First-principles data

Q: What does LDA give for InF3 (R-3c) (+1.5% biaxial strain in the (0001) plane)?
A: The strain energy is 0.217 meV/atom and the average in-plane normal stress (+ tensile, − compressive) is 0.316 GPa.

Task: estimate the SevenNet-0 (machine-learned potential) result for chalcopyrite zinc germanium arsenide (+1% isotropic strain within the (100) plane).
Answer: strain energy 0.787 meV/atom and average in-plane normal stress (+ tensile, − compressive) 0.548 GPa